At the ωB97M-V//ωB97X-D3(BJ) level, gaseous Fe(CO)3(NCMe)⁻ (rearranged, anion of: (acetonitrile)tricarbonyliron) shows a multiplicity of the electronic ground state of 2.

At the ωB97M-V//ωB97X-D3(BJ) level, gaseous MnCp(C2Me2)(CO) (name: (2-butyne)(carbonyl)(cyclopentadienyl)manganese) (remark: a ground state's spin is unsure) shows a multiplicity of the electronic ground state of 3.

At the ωB97M-V//ωB97X-D3(BJ) level, gaseous ReCl4I shows a ground-state spin multiplicity (2S+1) of 3.

According to ωB97M-V//ωB97X-D3(BJ), gaseous MoCl5(py)⁻ (anion of: pentachloro(pyridine)molybdenum) has a multiplicity of the electronic ground state of 3.

At the ωB97M-V//ωB97X-D3(BJ) level, gaseous Ni(CH3CH(CH3)O)(acac) (acac: acetylacetonate) shows a ground-state spin multiplicity (2S+1) of 3.

According to ωB97M-V//ωB97X-D3(BJ), gaseous Ni(OH)(dmap)⁻ (anion of: (1-dimethylamino-2-propoxo)(hydroxo)nickel) has a multiplicity of the electronic ground state of 2.

At the ωB97M-V//ωB97X-D3(BJ) level, gaseous Cu(CH3NC(CH3)NCH2) shows a ground-state spin multiplicity (2S+1) of 2.

At the ωB97M-V//ωB97X-D3(BJ) level, gaseous Fe(CO)3(thf)⁻ (anion of: tricarbonyl(tetrahydrofuran)iron) (remark: spin-contaminated) shows a multiplicity of the electronic ground state of 2.

At the ωB97M-V//ωB97X-D3(BJ) level, gaseous W(CO)5(thf)⁻ (in loosely held pieces, anion of: pentacarbonyl(tetrahydrofuran)tungsten) shows a multiplicity of the electronic ground state of 2.

At the ωB97M-V//ωB97X-D3(BJ) level, gaseous Co(MeCp)(chd)⁻ (anion of: (1,3-cyclohexadiene)(methylcyclopentadienyl)cobalt) shows a multiplicity of the electronic ground state of 2.

At the ωB97M-V//ωB97X-D3(BJ) level, gaseous Ru(cyclo[CH2CH2CHCHCH2CHCHCH])(CH2CHCH2)2 shows a ground-state spin multiplicity (2S+1) of 2.

According to ωB97M-V//ωB97X-D3(BJ), gaseous Ir(CH3NC(CH2)NCH3)(CO)2 has a ground-state spin multiplicity (2S+1) of 2.

At the ωB97M-V//ωB97X-D3(BJ) level, gaseous Ni(SiH3)(dmap) (dmap: 1-dimethylamino-2-propoxide) shows a ground-state spin multiplicity (2S+1) of 3.

At the ωB97M-V//ωB97X-D3(BJ) level, gaseous VCpF⁺ (cation of: (cyclopentadienyl)fluorovanadium) shows a multiplicity of the electronic ground state of 3.